DFT results

Q: What does r²SCAN give for the Hf_Ta defect (next to 8 W) in Ta-W-Ir compound Ta4W3Ir (Pmmm, orthorhombic) (with 4.17% hafnium)?
A: The lattice parameter a is 3.242 angstrom, the length of lattice vector b is 4.546 angstrom, the length of lattice vector c is 9.042 angstrom, the average distance from the dopant site to its 8 nearest neighbors is 2.829 angstrom and the relative change in mean atomic volume is 0.288 %.

Task: estimate the HSE06 result for Cu substituting for Mg (site 2 of 3) in Mg5Zn3O8 (R-3m) (6.67% Cu).
Answer: lattice parameter a 2.987 angstrom, length of lattice vector c 58.65 angstrom and relative change in mean atomic volume 0.082 %

Task: estimate the r²SCAN result for the Pb_Ga defect in MAX-phase CGaTa2 (1 out of 8).
Answer: lattice parameter a 3.122 angstrom, length of lattice vector c 13.66 angstrom, average distance from the dopant site to its 12 nearest neighbors 3.011 angstrom and relative change in mean atomic volume 1.788 %

Task: estimate the GGA-PBEsol result for a vanadium atom occupying a Sn lattice site in barium titanium tin oxide Ba2TiSnO6 (Fm-3m, cubic) (1 out of 4).
Answer: lattice parameter a 8.079 angstrom, average distance from the dopant site to its 6 nearest neighbors 1.990 angstrom and relative change in mean atomic volume -0.916 %